ScO2 (space group P42/mnm) | HISS | electronic DOS in a window of about ±0.2 eV centered on the Fermi energy 0.807 states/eV per atom | energy relative to the C2/m phase 811.2 meV/atom
Ti2Co3Ni2Al3 (space group P4mm), at 6 GPa | r2SCAN (remark: doubtful: the cells may be in different spin or electronic states, so their differences needn't come from the stated change) | electronic DOS in a window of about ±0.2 eV centered on the Fermi energy 0.601 states/eV per atom | electron spin polarization in an energy window around EF 10.92 % | maximum spin magnetic moment on a single atom 1.140 Bohr magnetons
AsBi₂PSc₄ (space group #10), (010) biaxial strain, ε = -3% | PBEsol | electronic DOS in a window of about ±0.2 eV centered on the Fermi energy 0.306 states/eV per atom | total energy per atom referenced to zero strain 18.15 meV/atom | mean in-plane stress (negative in compression) -4.691 GPa
HfMo5 (space group Cmmm) | HSEsol+SOC | electronic DOS in a window of about ±0.2 eV centered on the Fermi energy 0.369 states/eV per atom
AsCMo₃ (space group #63) | r2SCAN | electronic DOS in a window of about ±0.2 eV centered on the Fermi energy 0.707 states/eV per atom | Voigt–Reuss–Hill shear modulus 68.56 GPa | Hill Young's modulus EH 186.4 GPa | Poisson's ratio from the Hill-averaged bulk and shear moduli 0.360 | polycrystalline longitudinal sound velocity 5.855 km s⁻¹ | S-wave velocity of the polycrystalline material 2.741 km s⁻¹
B₂CeCo₃ (space group #191), (0001) biaxial strain, ε = +1% | GAM | electronic DOS in a window of about ±0.2 eV centered on the Fermi energy 0.777 states/eV per atom | total energy per atom referenced to zero strain 2.053 meV/atom | mean in-plane stress (negative in compression) 3.043 GPa
CrHf₂N₄Zr (space group #47) | r²SCAN+rVV10 | electronic DOS in a window of about ±0.2 eV centered on the Fermi energy 0.300 states/eV per atom | electron spin polarization in an energy window around EF 3.51 % | maximum spin magnetic moment on a single atom 2.986 Bohr magnetons
C₅CrHfTi₃ (space group #160) | PBEsol | electronic DOS in a window of about ±0.2 eV centered on the Fermi energy 0.307 states/eV per atom
AsPd₂Rh₂Sb (space group #99) | BLYP | electronic DOS in a window of about ±0.2 eV centered on the Fermi energy 0.151 states/eV per atom
CuFe₃Pt₄ (space group #123) | MVS | electronic DOS in a window of about ±0.2 eV centered on the Fermi energy 0.579 states/eV per atom | electron spin polarization in an energy window around EF -52.31 % | maximum spin magnetic moment on a single atom 3.232 Bohr magnetons
Ca6AlSnO2 (space group Fm-3m) | HSE06 | electronic DOS in a window of about ±0.2 eV centered on the Fermi energy 0.467 states/eV per atom
PdPt₄ (space group #12), ε_[010] = +1%, uniaxial | MS-PBEl | electronic DOS in a window of about ±0.2 eV centered on the Fermi energy 1.814 states/eV per atom